Computed values

r²SCAN+U predicts that Mo1 O3 Ra1 (space group P4/mmm, No. 123) has a largest spin moment within a sphere of 1.10 μB.